Calculations on Si-site Mo in 4H-carborundum (P6₃mc, #186) (4H polytype, charge +1, spin 1/2, on the quasi-cubic site of Si, about Cs symmetry, nucleus: C with 3 Si at 1.88 to 1.92 Å and 1 Mo at 1.97 Å, 1.97 Å from the atom with the most spin) with r²SCAN on HSE06 geometries (remark: in a test radical the isotropic part was over 25% off the all-electron value) yield a ¹³C Fermi contact term a of -11.0 MHz and a b(¹³C) (where A∥ = a + 2b) of 1.34 MHz.
With r²SCAN on HSE06 geometries, we obtain for substitutional Pd in cubic diamond (carbon) (charge +1, spin 1/2, about C3v symmetry, nucleus: C with 4 C at 1.52 to 1.55 Å, 5.44 Å from the atom with the most spin, mean of 3 alike) (remark: in a test radical the isotropic part was over 25% off the all-electron value) a ¹³C Fermi contact term a of 8.27 MHz and a b(¹³C) (where A∥ = a + 2b) of 1.06 MHz.